Bi$_{2}$LaLi$_{2}$Na [P$\bar{3}$m1], on the lattice of NaLi2LaSb2 / sX-LDA (remark: doubtful: the gap is so narrow that the bands may be crossed or inverted) / calculated band gap 0.02 eV
HPbSeCl [C2/m], +1.5% biaxial strain in the (001) plane / r2SCAN+rVV10 / lowest optical phonon at the zone centre (negative if imaginary) 30.55 cm⁻¹
ordered Rb$_{0.5}$K$_{0.5}$F [Fm$\bar{3}$m] / revPBE0 / volume 19.5 Å³/atom
Sn$_{2}$CdMgSb$_{4}$ [I$\bar{4}$] / rev-vdW-DF2 / formation energy -0.06 eV/atom
Si$_{3}$C [P3m1], at 5 GPa / WC / density of states within about 0.2 eV of the Fermi level 0.266 states/eV per atom / mean Fermi velocity 6.133 10⁵ m/s
ZrTi$_{4}$N$_{4}$ [I4/m], -4.5% biaxial strain in the (001) plane, other dimensions held / MACE-MPA-0 (machine-learned potential) (remark: without LO-TO splitting) / highest zone-center phonon 689 cm-1
ordered Cd$_{0.75}$Hg$_{0.25}$Te [Pmm2] / PET-MAD-S 1.6 (machine-learned potential) / volume 35.3 Å³/atom
ordered AlP$_{0.5}$As$_{0.5}$ [R$\bar{3}$m], +1.6% biaxial strain in the (0001) plane / HSE06 / calculated band gap 0.00 eV